First-principles data

We ran r²SCAN on the (110) HfZrO4 surface in #109 (2 O termination above HfZr, from the bulk band edges) and found that its valence band maximum below the vacuum level is 7.8 eV.
We ran r²SCAN on the (110) surface of Zn2GaO2N in Cmc21 (ending in ZnGaON over ZnGaON, from the bulk band edges) and found that its valence band maximum below the vacuum level is 6.2 eV.
When the (11-3) double perovskite La2MgIrO6 surface (O termination above 3 O, from the bulk band edges) is calculated with r²SCAN, the valence band maximum below the vacuum level is 4.8 eV.
When the (10-10) surface of Ag3BiTe3 in R-3 (ending in Ag3BiTe3 over Ag3BiTe3, from the bulk band edges) is calculated with r2SCAN+rVV10, the valence band maximum below the vacuum level is 5.1 eV.
When the (010) RuP2O7 surface in #2 (PO termination above O and O, from the bulk band edges) is calculated with r²SCAN, the valence band maximum below the vacuum level is 7.2 eV.
When the (010) NaNd2OsO6 surface in #14 (O termination above O and Nd, from the bulk band edges) is calculated with r²SCAN (remark: 4f levels left out), the valence band maximum below the vacuum level is 5.0 eV.
We ran HSE on the (110) Ag2TiO3 surface in #15 (Ag termination above O, from the bulk band edges) and found that its valence band maximum below the vacuum level is 6.7 eV.
We ran r2SCAN+rVV10 on the (100) C24H18CuN2O8 surface in #2 (H (out of C2H2) termination above O, C, 2 H (out of CH2), a half-occupied layer of C, C (out of CH2), O, C2H (out of C2H2) and C2O, from the bulk band edges) and found that its valence band maximum below the vacuum level is 5.6 eV.
We ran HSE on the (100) double perovskite Ba2TmNbO6 surface (TmNbO4 termination above O, from the bulk band edges) (remark: 4f levels left out) and found that its valence band maximum below the vacuum level is 6.3 eV.
We ran HSE on the (11-20) Ba3SrBiO6 surface in #148 (Ba2O termination above O, from the bulk band edges) and found that its valence band maximum below the vacuum level is 2.7 eV.
When the (14-50) Bi3ScS6 surface in #148 (3 S termination above Bi2S, from the bulk band edges) is calculated with HSE, the valence band maximum below the vacuum level is 5.9 eV.
We ran HSE on the (010) surface of CuInS2 in Pna21 (ending in S over CuIn, from the bulk band edges) and found that its valence band maximum below the vacuum level is 5.7 eV. In the lab, CuInS2 (I-42d) shows an ionisation energy of 5.05 eV.